First-principles data

DFT (r2SCAN) run on half-Heusler HfNiSn (F-43m) finished: energy of formation = -0.7 eV/atom